Computed values

## Zn3SeTe2 (No. 164)
rSCAN results
remark: doubtful: it includes the strain energy of another functional's geometry
ΔE_f: -0.29 eV per atom

## Y2GeSiO7 (No. 8)
LDA results
remark: doubtful: it includes the strain energy of another functional's geometry
ΔE_f: -3.22 eV per atom

## NiFe2 (No. 164)
PBE results
ΔE_f: 0.04 eV per atom

## HfFe2SrO6 (No. 155)
WC results
remark: not the ground state; doubtful: it includes the strain energy of another functional's geometry
ΔE_f: -2.36 eV per atom

## LuMn2Si2 (I4/mmm)
MACE-MPA-0 (machine-learned potential) results
ΔE_f: -0.66 eV per atom

## Pb3Si3CGe5 (No. 156)
SCAN results
remark: doubtful: it includes the strain energy of another functional's geometry
ΔE_f: 0.42 eV per atom

## FeNd2CaO6 (No. 148)
PBEsol results
ΔE_f: -2.70 eV per atom

## CdZn5S5Se (P3m1)
PBE+D3 results
ΔE_f: -0.87 eV per atom

## SnAl2O5 (No. 63)
MACE-MPA-0 (machine-learned potential) results
ΔE_f: -2.60 eV per atom

## Co13Pr3B2 (No. 191)
PBE results
ΔE_f: -0.13 eV per atom

## Sn2CaBaO6 (No. 123)
PBE results
ΔE_f: -1.98 eV per atom

## BiScY2O6 (No. 146)
PBEsol results
ΔE_f: -3.03 eV per atom